Calculated properties

Compound; Space group; Case; Theory; Result
orthorhombic ordered W0.5Mo0.5O3; #74; pressurized to 1.5 GPa; GGA-PBEsol; V/N 14 Å³/atom
rhombohedral Al1 Cu1 Hf1 O6 Ti1; #146; -; SevenNet-l3i5 (machine-learned potential); ΔEf -2.6 eV atom⁻¹